Calculated properties

| Compound | Space group | Method | Result | expt. |
|---|---|---|---|---|
| Cs3Ba7N | P4/mbm | DFT-PBEsol | ρ_calc 3.34 g/cc; electronic density of states at the Fermi level N(EF) 1.72 per eV per atom | - |
| Sr3CaHfO6 | R-3c | DFT-r2SCAN | ρ_calc 5.75 g/cc; energy relative to the most stable decomposition products 43 meV per atom; cohesive energy of the solid 6.09 eV/atom | - |
| Ag3BiCu3O8 | R-3m | DFT-r2SCAN | ρ_calc 6.16 g/cc; energy relative to the most stable decomposition products 92 meV per atom; cohesive energy of the solid 3.56 eV/atom; electronic density of states at the Fermi level N(EF) 0.25 per eV per atom | - |
| Cs2TcO3F3 | P63mc | r2SCAN+rVV10 | ρ_calc 4.57 g/cc; cohesive energy of the solid 4.52 eV/atom | - |
| SrCu2GeSe4 | I222 | r2SCAN+rVV10 | ρ_calc 5.34 g/cc; energy relative to the most stable decomposition products 61 meV per atom; cohesive energy of the solid 3.89 eV/atom | SrCu2GeSe4 (orthorhombic, Ama2): density 5.279 g/cm³ (single crystal, from X-ray cell) |
| Li4MoO5 | P-1 | DFT-r2SCAN | ρ_calc 3.85 g/cc; energy relative to the most stable decomposition products 10 meV per atom; cohesive energy of the solid 4.89 eV/atom | - |
| InSnI3 | Pnma | DFT-r2SCAN | ρ_calc 4.98 g/cc; energy relative to the most stable decomposition products 16 meV per atom; cohesive energy of the solid 2.41 eV/atom | - |
| Zn11Fe6Ti6O32 | R32 | r2SCAN+U | ρ_calc 5.13 g/cc; energy relative to the most stable decomposition products 9 meV per atom | - |
| Rh4In3Bi | Im-3m | r2SCAN+rVV10 | ρ_calc 11.75 g/cc; energy relative to the most stable decomposition products 152 meV per atom; cohesive energy of the solid 4.52 eV/atom; electronic density of states at the Fermi level N(EF) 0.72 per eV per atom | - |
| MgCdAs4 | Pc | DFT-r2SCAN | ρ_calc 4.44 g/cc; energy relative to the most stable decomposition products 41 meV per atom; cohesive energy of the solid 2.64 eV/atom | - |
| bismuth triselenide | C2/m | r2SCAN+rVV10 | ρ_calc 7.31 g/cc; energy relative to the most stable decomposition products 33 meV per atom; cohesive energy of the solid 3.05 eV/atom | Bi2Se3 (R-3m): cohesive energy 2.62 eV per atom (heats of formation); Bi2Se3 (tetradymite, R-3m): density 7.51 g/cm³ |
| HgZn2Be2S5 | P21 | r2SCAN+rVV10 | ρ_calc 4.67 g/cc; energy relative to the most stable decomposition products 28 meV per atom; cohesive energy of the solid 3.62 eV/atom | - |
| Ta16SiSe8 | P4mm | r2SCAN+D4 | ρ_calc 11.05 g/cc; electronic density of states at the Fermi level N(EF) 0.366 per eV per atom | - |
| Cd3AsTe2 | Cmc21 | r2SCAN+rVV10 | ρ_calc 5.78 g/cc; energy relative to the most stable decomposition products 138 meV per atom; cohesive energy of the solid 2.26 eV/atom; electronic density of states at the Fermi level N(EF) 0.53 per eV per atom | - |
| Li2B5C2N3 | C2221 | DFT-r2SCAN | ρ_calc 2.05 g/cc; energy relative to the most stable decomposition products 60 meV per atom; cohesive energy of the solid 6.16 eV/atom | - |
| Ti10Si5Te2 | Ccce | DFT-r2SCAN | ρ_calc 5.17 g/cc; energy relative to the most stable decomposition products 46 meV per atom; cohesive energy of the solid 5.16 eV/atom; electronic density of states at the Fermi level N(EF) 0.64 per eV per atom | - |
| Co2Ga4O9 | P-3c1 | r2SCAN+U | ρ_calc 6.46 g/cc; energy relative to the most stable decomposition products 43 meV per atom | - |
| KPaO3 | Pm-3m | DFT-r2SCAN | ρ_calc 6.39 g/cc; energy relative to the most stable decomposition products -63 meV per atom; cohesive energy of the solid 6.52 eV/atom | - |
| strontium indium oxide | Fd-3m | DFT-r2SCAN | ρ_calc 5.96 g/cc; energy relative to the most stable decomposition products 60 meV per atom; cohesive energy of the solid 4.75 eV/atom | - |
| La3N2F2 | R-3m | r2SCAN+D4 | ρ_calc 6.39 g/cc; energy relative to the most stable decomposition products 75 meV per atom; electronic density of states at the Fermi level N(EF) 0.18 per eV per atom | - |
| cubic perovskite BaFeO3 | - | r2SCAN+U | ρ_calc 6.44 g/cc; energy relative to the most stable decomposition products 47 meV per atom; electronic density of states at the Fermi level N(EF) 0.17 per eV per atom | BaFeO3 (perovskite type): density 6.303 g/cm³ (X-ray cell volume) |
| RbClO4 | P6222 | r2SCAN+rVV10 | ρ_calc 2.35 g/cc; energy relative to the most stable decomposition products 69 meV per atom; cohesive energy of the solid 2.96 eV/atom | RbClO4 (Pnma): density 3.01 g/cm³ |
| copper indium ditelluride | Pmc21 | r2SCAN+rVV10 | ρ_calc 6.04 g/cc; energy relative to the most stable decomposition products 10 meV per atom; cohesive energy of the solid 3.27 eV/atom | CuInTe2 (I-42d): cohesive energy 2.78 eV per atom (heat of atomization); CuInTe2 (chalcopyrite, I-42d): density 6.1 g/cm³ |
| Cd2TiO4 | Pnma | DFT-r2SCAN | ρ_calc 5.68 g/cc; cohesive energy of the solid 4.71 eV/atom | - |